crystal; system; method; remark; segregation energy from the seventh atomic layer to the top atomic layer (negative if favourable) [eV]; segregation energy from the seventh atomic layer to the third atomic layer (a fourfold site) (negative if favourable) [eV]; segregation energy from the seventh atomic layer to the third atomic layer (a threefold site next to one anion) (negative if favourable) [eV]; segregation energy from the seventh atomic layer to the fifth atomic layer (negative if favourable) [eV]
clean InAs(001)-β2(2×4); neutral Sb atom on As's site, 2.96 nm² cell; rev-vdW-DF2//r2SCAN+rVV10; r2SCAN+rVV10 missed its lab check; -0.35; -0.24; -0.38; -0.11